At the HSE level, berthierite (FeSb2S4) in Pnma, No. 62 shows an electronic permittivity of 9.58, a refractive index of 3.09, a birefringence of 0.570, a reflectance below the gap of 0.262 and an electronic polarisability of 27.7 Å³ per formula unit.
At the r²SCAN and r²SCAN+rVV10 level, HfP2S6 in Fdd2, No. 43 shows an electronic permittivity of 4.79, an ionic permittivity of 2.79, a refractive index of 2.19, a birefringence of 0.382, a reflectance below the gap of 0.139 and an electronic polarisability of 31.3 Å³ per formula unit.
According to r²SCAN, SiO2 in I-42d has an electronic permittivity of 2.15, an ionic permittivity of 1.61, a refractive index of 1.47, a birefringence of 0.003, a reflectance below the gap of 0.036 and an electronic polarisability of 2.96 Å³ per formula unit. Measurements on SiO2 (amorphous) find an electronic permittivity of 2.098 (extrapolated from visible refractive index, refractive index dispersion) and a refractive index of 1.458 (visible). Measurements on SiO2 (phase not stated) find a size of the birefringence of 0.009.
According to r²SCAN, Al2WO6 in P-31m, No. 162 has an electronic permittivity of 4.84, an ionic permittivity of 19.5, a refractive index of 2.20, a birefringence of 0.160, a reflectance below the gap of 0.141 and an electronic polarisability of 11.2 Å³ per formula unit.
At the HSE level, CrP2O7 in P21 shows an electronic permittivity of 3.63, a refractive index of 1.90, a birefringence of 0.252, a reflectance below the gap of 0.097 and an electronic polarisability of 13.8 Å³ per formula unit.
At the HSE level, Nb2FeNiSn2 in I-42d, No. 122 shows an electronic permittivity of 22.8, a refractive index of 4.78, a birefringence of 0.046, a reflectance below the gap of 0.427 and an electronic polarisability of 22.1 Å³ per formula unit.
At the HSE level, MgZnSe2 in P-4m2, No. 115 shows an electronic permittivity of 5.07, a refractive index of 2.25, a birefringence of 0.024, a reflectance below the gap of 0.148 and an electronic polarisability of 13.3 Å³ per formula unit.
At the HSE level, BaEr2NiO5 in Immm shows an electronic permittivity of 4.12, a refractive index of 2.03, a birefringence of 0.031, a reflectance below the gap of 0.115 and an electronic polarisability of 14.6 Å³ per formula unit.
At the HSE level, Ca(NH3)2(BH4)2 (calcium borohydride diammoniate) in Pbcn, No. 60 shows an electronic permittivity of 2.49, a refractive index of 1.58, a birefringence of 0.019, a reflectance below the gap of 0.050 and an electronic polarisability of 12.2 Å³ per formula unit.
At the HSE level, Ba4SrMn2O9 in P321, No. 150 shows an electronic permittivity of 4.27, a refractive index of 2.07, a birefringence of 0.115, a reflectance below the gap of 0.121 and an electronic polarisability of 31.0 Å³ per formula unit.
At the r²SCAN+U and HSE06 level, MgFeO(BO3) warwickite shows an electronic permittivity of 3.64, an ionic permittivity of 8.17, a refractive index of 1.91, a birefringence of 0.083, a reflectance below the gap of 0.097 and an electronic polarisability of 7.55 Å³ per formula unit.
According to HSE, MgGeO3 (magnesium metagermanate) in P2_1/m, No. 11 has an electronic permittivity of 2.86, a refractive index of 1.69, a birefringence of 0.085, a reflectance below the gap of 0.066 and an electronic polarisability of 5.42 Å³ per formula unit. In experiments on MgGeO3 (phase not stated), the refractive index is 1.755 (at 589 nm, middle principal value).
At the HSE level, YIn(AsO4)2 in I-4m2, No. 119 shows an electronic permittivity of 3.38, a refractive index of 1.84, a birefringence of 0.123, a reflectance below the gap of 0.087 and an electronic polarisability of 16.0 Å³ per formula unit.
At the r²SCAN+U and HSE06 level, kanonaite (MnAlSiO5) shows an electronic permittivity of 3.08, an ionic permittivity of 4.04, a refractive index of 1.76, a birefringence of 0.143, a reflectance below the gap of 0.075 and an electronic polarisability of 9.00 Å³ per formula unit.
At the r²SCAN and r²SCAN+rVV10 level, Ge2SiSe6 in C2/c, No. 15 shows an electronic permittivity of 7.00, an ionic permittivity of 2.69, a refractive index of 2.65, a birefringence of 0.151, a reflectance below the gap of 0.204 and an electronic polarisability of 38.2 Å³ per formula unit.
According to HSE, Mg(NO3)2·2H2O in P2_1/c, No. 14 has an electronic permittivity of 2.31, a refractive index of 1.52, a birefringence of 0.162, a reflectance below the gap of 0.043 and an electronic polarisability of 10.3 Å³ per formula unit.
At the HSE level, AgMg2GaS4 in I-42m, No. 121 shows an electronic permittivity of 4.58, a refractive index of 2.14, a birefringence of 0.052, a reflectance below the gap of 0.132 and an electronic polarisability of 23.0 Å³ per formula unit.
According to HSE, Zn(N3)2 (zinc azide) in C2, No. 5 has an electronic permittivity of 2.81, a refractive index of 1.68, a birefringence of 0.400, a reflectance below the gap of 0.064 and an electronic polarisability of 8.87 Å³ per formula unit.
According to HSE, Cs3(NH3)4F3 in I-43d has an electronic permittivity of 2.28, a refractive index of 1.51, a birefringence of 0.000, a reflectance below the gap of 0.041 and an electronic polarisability of 19.3 Å³ per formula unit.
At the r²SCAN level, Ba2TiOF6 in Cc, No. 9 shows an electronic permittivity of 2.74, an ionic permittivity of 9.20, a refractive index of 1.66, a birefringence of 0.151, a reflectance below the gap of 0.061 and an electronic polarisability of 13.5 Å³ per formula unit.
According to HSE, NbO2I in Pnma, No. 62 has an electronic permittivity of 5.77, a refractive index of 2.40, a birefringence of 0.240, a reflectance below the gap of 0.170 and an electronic polarisability of 11.3 Å³ per formula unit.
At the r²SCAN level, Mg3Ti2O7 in Cmc2_1, No. 36 shows an electronic permittivity of 4.68, an ionic permittivity of 40.2, a refractive index of 2.16, a birefringence of 0.067, a reflectance below the gap of 0.135 and an electronic polarisability of 15.9 Å³ per formula unit.
At the HSE level, KY(NH2)4 in C2/c shows an electronic permittivity of 2.65, a refractive index of 1.63, a birefringence of 0.053, a reflectance below the gap of 0.057 and an electronic polarisability of 13.0 Å³ per formula unit.
At the HSE level, Sr4LaO(BO3)3 in Cm, No. 8 shows an electronic permittivity of 2.88, a refractive index of 1.70, a birefringence of 0.031, a reflectance below the gap of 0.067 and an electronic polarisability of 24.2 Å³ per formula unit.